Calculated properties

formula & space group & system & theory & isotropic hyperfine parameter A$_{iso}$ of ¹⁴N [MHz] & ¹⁴N anisotropic hyperfine constant b (A∥ = a + 2b) [MHz] & ¹⁴N nuclear quadrupole coupling constant [MHz] & spin density integrated over the atom's Voronoi cell [electrons] \\
\hline
wurtzite GaN & P63mc & Mo on Ga's site, charge +2, spin 1/2, about Cs symmetry, nucleus: N with 1 Mo at 1.93 Å and 3 Ga at 2.03 Å, 1.93 Å from the atom with the most spin & DD-PBE0 on HSE06 geometries & -2.31 & 2.69 & 0.71 & 0.044 \\